DFT results

Crystal, Symmetry, Case, Functional, Remark, "Change in relaxed work of separation per Cu atom (bulk-to-surface segregation energy, negative if embrittling) [eV]", "Change in relaxed work of separation ΔW_sep/W_sep,0 relative to the pure crystal [%]"
cubic metallic rhodium, Fm3̄m, "cleavage along a (111) plane doped with Cu at Rh sites, 4.0 Cu per nm² or 1 per 4 primitive cells of the plane, neutral cell, cut between atomic planes 2.19 Å apart", RPBE on rescaled r2SCAN geometries, the same calculation in r2SCAN missed its lab check; may be of another magnetic state, -0.32, -5.5